Simulation summary

crystal, symmetry, theory, mean electron mass [m_e]
NaTlTcBr6, P-31c, r2SCAN+rVV10, 5.80